## Mg₂InSbO₆ [R3, rhombohedral]
r²SCAN results
ab-plane effective electron mass: 0.34 mₑ
effective electron mass in the c direction: 0.33 mₑ

## IrO₃ (iridium trioxide) [R-3c, rhombohedral]
r²SCAN results
L* value: 70
a*: 0.00
color parameter b*: -9
chroma C*: 9

## AuGeP [C2, monoclinic]
r²SCAN results
mean Au Bader volume: 23.7 Å³
mean Ge Bader volume: 17.8 Å³
mean P Bader volume: 18.5 Å³

## Sn6SbTe3Se2 [C2/m], 119Sn Mössbauer spectrum
r²SCAN+rVV10 results
site-averaged isomer shift δIS (CaSnO₃ or SnO₂ reference): 3.32 mm/s

## Cs₂AgCeCl₆ [Fm-3m, cubic]
r²SCAN+U results
cell volume per atom: 32.7 Å³/atom

## pyrite-type magnesium ditelluride [Pa-3, cubic]
r²SCAN+rVV10 results
mean Mg Bader volume: 6.7 Å³
mean Te Bader volume: 40.3 Å³

## Ti2Mo4Al3C3 [C2/c]
r²SCAN results
avg. Bader charge (Ti): 1.43 e
avg. Bader charge (Mo): 0.37 e
avg. Bader charge (Al): 0.15 e
avg. Bader charge (C): -1.60 e

## Rb₃Co₂F₉ [C2, monoclinic]
r²SCAN+U results
distance to the convex hull: 27 meV per atom
density ρ: 4.11 g/cm³

## Sc₄ZrZn [P4/mmm, tetragonal]
r²SCAN results
modulus of the zinc nuclear quadrupole coupling e²Qq/h: 0.285 MHz
highest Zn NQR frequency: 0.086 MHz

## Zr₃AuAl₃ [Cmcm, orthorhombic]
r²SCAN results
remark: metallic, and in good metals electrons carry most of the heat
Pugh's ratio B/G: 1.95
longitudinal sound velocity: 5.47 km s⁻¹
transverse speed of sound: 3.02 km s⁻¹
vm: 3.37 km s⁻¹
Debye temperature: 374 K
minimum lattice thermal conductivity κ_min: 0.89 W/m-K

## La₄PdIn₃ [P4/mmm, tetragonal]
r²SCAN results
Vzz at the Pd nucleus: 1.10 ×10²¹ V/m²
quadrupole asymmetry parameter for palladium: 0.00
modulus of the palladium nuclear quadrupole coupling e²Qq/h: 17.6 MHz
highest Pd NQR frequency: 5.28 MHz

## Pd₇AgP₂ [I4/mmm, tetragonal]
r²SCAN results
remark: metallic, and in good metals electrons carry most of the heat
Pugh's ratio B/G: 3.73
longitudinal sound velocity: 4.73 km s⁻¹
transverse speed of sound: 2.10 km s⁻¹
vm: 2.37 km s⁻¹
Debye temperature: 285 K
minimum lattice thermal conductivity κ_min: 0.81 W/m-K